r²SCAN run on Ti-Ir-Cu compound Ti₄IrCu, slab model of the (110) surface, approx. thickness 8 Å, Au instead of the outermost Cu (remark: doubtful) finished: vacuum work function = 4.17 eV
HISS run on Ni-Cu compound NiCu₃ in I4/mmm finished: N(E) within ~0.2 eV of E_F = 0.230 states/eV per atom
r²SCAN run on Zr-Ag-Au-Zn compound Zr₄Ag₃AuZn₈ in Imm2 finished: density = 8.609 g cm⁻³, average nearest-neighbor distance = 2.729 angstrom, a-axis lattice constant = 6.388 angstrom, lattice parameter b = 8.763 angstrom, unit-cell edge length c = 9.707 angstrom, average distance from Au to its 12 nearest neighbors = 2.890 angstrom
vdW-DF-cx run on nickel hafnium silicide Ni₂HfSi in Pmma, (001) surface, 12.1-Å-thick slab finished: vacuum work function = 3.56 eV
r²SCAN run on zirconium titanium sulfide Zr₃TiS₈, arsenic incorporated on the sulfur sublattice (next to 1 Ti and 2 Zr) in a sheet, 1-in-24 replacement finished: a-axis lattice constant = 7.248 angstrom, thickness t measured between outermost atomic centres = 3.105 angstrom, average bond length at the dopant site (3 nearest neighbors) = 2.658 angstrom, ΔA_atom/A_atom = -0.389 %
HSE06 run on Sr-Mg-Zn-In compound SrMg₂Zn₂In₂ in R-3m, (11-20) surface, 11.5-Å-thick slab finished: calculated E_g = 0.00 eV
HSEsol+SOC run on barium zinc germanide Ba₃Zn₄Ge₂ in C2/m, neutral barium vacancy (site 2 of 2), 27-atom supercell finished: N(E) within ~0.4 eV of E_F = 0.424 states/eV per atom
r²SCAN run on tin lead mercury selenide Sn₄PbHgSe₆ in C2/m finished: atomic volume = 27.0 A^3/atom
HSE06 run on Li-Zr-Pt-Ga compound LiZrPtGa in F-43m, neutral zirconium vacancy, 32-atom simulation cell, with respect to the elemental phases (remark: doubtful: it includes the strain energy of another functional's geometry) finished: defect formation enthalpy ΔH_f = 2.57 eV
OFR2 run on NiCu2Al in I4/mmm, Ge substituting for Al, 11.1% Ge finished: N(E) within ~0.4 eV of E_F = 0.435 states/eV per atom
MS-B86bl run on TiAl in I41/amd, (001) surface, 6.6 Å film finished: vacuum work function = 4.00 eV
MACE-MPA-0 (machine-learned potential) run on Ta-Mo-Mn compound Ta₂MoMn in P4/mmm, (110) surface, 8.8-Å-thick slab finished: surface energy = 2.60 J m-2